LC-ωPBE-D3(BJ)/SMD//B3LYP-D4 gives HF2⁻-mediated Si–Ge bond scission in the SiGe model cluster SiH(GeH3)F-GeH3 in water (3 additional explicit water molecules, 1 M etchant, associative mechanism) (remark: this method missed its lab check) a Gibbs free energy of the product complex relative to the separated reactants at 25 °C of -82.5 kJ/mol.
ωB97M-V/SMD//B3LYP-D4 gives the aqueous-phase reaction of HF plus H3O⁺ with the hafnium silicate model cluster Hf(OH)3–OSi(OH)3 that breaks the Hf–O bond (pathway with the new ligand coordinating to the metal first, 3 additional explicit waters, preformed etchant complex at 1 mol/L) (remark: this method missed its lab check; includes the metal's uptake of water; the metal may hold too few waters; forms with a further bridge, which can be much lower, were left out) a Gibbs free energy of the product complex relative to the separated reactants at 25 °C of -103.4 kJ/mol.
LC-ωPBE-D3(BJ)/SMD//B3LYP-D4 predicts that the aqueous reaction of water with the SiGe model cluster Si(GeH3)2F-GeH3 that breaks the Si–Ge bond (associative reaction in pure water with 3 more waters included explicitly) (remark: this method missed its lab check) has a Gibbs free energy of the product complex relative to the separated reactants at 25 °C of -56.9 kJ/mol.
r²SCAN-D4/SMD//B3LYP-D4 gives the reaction of HF with the hafnium silicate model compound HfF3-OSi(OH)3 to break the Hf–O bond under aqueous conditions (3 additional explicit waters, etchant concentration 1 mol/L, via initial coordination of the entering group to the metal) (remark: this method missed its lab check; includes the metal's uptake of water; the metal may hold too few waters; forms with a further bridge, which can be much lower, were left out) a Gibbs free energy of the product complex relative to the separated reactants at 25 °C of -97.7 kJ/mol.
r²SCAN-D4/SMD//B3LYP-D4 gives the aqueous cleavage of the Si-N bond of Si(OH)3-NHSiH3 (a cluster model of silicon nitride) by NH2OH (by its O) (3 additional explicit water molecules, 1 M etchant, associative mechanism) (remark: this method missed its lab check) a Gibbs free energy of the product complex relative to the separated reactants at 25 °C of -9.2 kJ/mol.
r²SCAN-D4/SMD//B3LYP-D4 predicts that the aqueous cleavage of the Si-O bond of Si(OH)3-OB(OH)3⁻ (a cluster model of borosilicate glass) by H3PO4 (3 further explicit waters, etchant at 1 mol/L, associative path) (remark: this method missed its lab check) has a Gibbs free energy of the product complex relative to the separated reactants at 25 °C of -19.0 kJ/mol.
PBE0-D3(BJ)/SMD//B3LYP-D4 predicts that the aqueous cleavage of the Si-Si bond of Si(OH)3-SiH3 (a cluster model of silicon) by OH⁻ (1 further explicit water, etchant at 1 mol/L, associative path) (remark: this method missed its lab check; with so few waters the separated reactants lie too high, so the etchant seems too reactive) has a Gibbs free energy of the product complex relative to the separated reactants at 25 °C of -121.8 kJ/mol.
ωB97M-V/C-PCM//B3LYP-D4 predicts that the wet-etch step in which aqueous HF2⁻ and NH4⁺ together break the Si-O bond of the SiO2 model SiF3-OSiH3 (3 more waters included explicitly, 1 mol dm⁻³ etchant with its components already associated, proceeds associatively) (remark: this method missed its lab check) has a Gibbs free energy of the product complex relative to the separated reactants at 25 °C of -29.7 kJ/mol.
PBE0-D3(BJ)/SMD//B3LYP-D4 gives the aqueous cleavage of the Si-O bond of Si(OH)3-OZr(OH)3 (a cluster model of a silicate of Zr) by HF with H3O⁺ (3 further explicit waters, etchant at 1 mol/L, its parts already together, associative path) (remark: this method missed its lab check; includes the metal's uptake of water; the metal may hold too few waters; forms with a further bridge, which can be much lower, were left out) a Gibbs free energy of the product complex relative to the separated reactants at 25 °C of -53.9 kJ/mol.
r²SCAN-D4/SMD//B3LYP-D4 predicts that the aqueous cleavage of the Ga-O bond of Ga(OH)2(H2O)-OSi(OH)3 (a cluster model of a silicate of Ga) by F⁻ (3 further explicit waters, etchant at 1 mol/L, a path on which the metal first binds the new group) (remark: this method missed its lab check; includes the metal's uptake of water; the metal may hold too few waters; forms with a further bridge, which can be much lower, were left out) has a Gibbs free energy of the product complex relative to the separated reactants at 25 °C of -28.1 kJ/mol.
ωB97M-V/SMD//B3LYP-D4 predicts that the aqueous cleavage of the Ge-Ge bond of Ge(OGeH3)3-GeH3 (a cluster model of germanium under its native oxide) by OH⁻ (3 additional explicit water molecules, 1 M etchant, associative mechanism) (remark: this method missed its lab check) has a Gibbs free energy of the product complex relative to the separated reactants at 25 °C of -1.7 kJ/mol.
LC-ωPBE-D3(BJ)/SMD//B3LYP-D4 predicts that the wet-etch step in which aqueous F⁻ with NH4⁺ cleaves the Si-Si bond of SiH(SiH3)2-SiH3 (cluster model of Si) (3 more waters included explicitly, 1 mol dm⁻³ etchant with its components already associated, proceeds associatively) (remark: this method missed its lab check) has a Gibbs free energy of the product complex relative to the separated reactants at 25 °C of -2.0 kJ/mol.